Calculations on an O atom (bonded to 2 In, 1 Ga and 1 Zn; 3.18 Å from the defect) at an O vacancy (charge 0; the missing O was bonded to 2 Ga and 1 Zn; nearest metals Zn at 1.4 Å, Ga at 1.6 Å, Ga at 2.6 Å, Ga at 3.2 Å and Zn at 3.5 Å) in a-InGaZnO4 (cooling rate 3 K/ps) with DFT (r2SCAN) (remark: not checked against measurements; a learned potential made the glass; with the core hole its sign may differ) yield an initial-state oxygen 1s core-electron binding energy minus its mean value in the film without defects of 0.31 eV and a defect-induced initial-state shift in the O 1s binding energy of the same atom of -0.17 eV.